vdW-DF3-opt2 predicts that orthorhombic Sr2GeO4 [Ama2] has an E − E(P21/c) of 55.17 meV atom⁻¹.